{"formula": "CoF6Pb", "sg": "R-3, #148", "xc": "HSE06", "total magnetic moment per atom [Bohr magnetons per atom]": 0.38}
{"formula": "CrH5KRb", "sg": "Pmmm, #47", "xc": "r2SCAN+SOC", "remark": "not the ground state", "total magnetic moment per atom [Bohr magnetons per atom]": 0.38}
{"formula": "Sc2Co3PtAg2", "sg": "Fmmm", "xc": "LDA", "total magnetic moment per atom [Bohr magnetons per atom]": 0.31}
{"formula": "MnFePtNi3", "sg": "P4mm", "xc": "BEEF-vdW", "total magnetic moment per atom [Bohr magnetons per atom]": 1.38}
{"formula": "Ba2Mn2Ni2SbAs3", "sg": "C2", "xc": "vdW-DF-cx", "total magnetic moment per atom [Bohr magnetons per atom]": 0.59}
{"formula": "F6VZn", "sg": "P312, #149", "xc": "r2SCAN+rVV10", "total magnetic moment per atom [Bohr magnetons per atom]": 0.12}
{"formula": "AuCa3Ru2", "sg": "P4/mmm, #123", "xc": "r2SCAN", "remark": "doubtful", "total magnetic moment per atom [Bohr magnetons per atom]": 0.41}
{"formula": "Fe2MnPd3", "sg": "P4/mmm, #123", "case": "fixed MnFe2Co3 cell", "xc": "HSE06", "total magnetic moment per atom [Bohr magnetons per atom]": 1.95}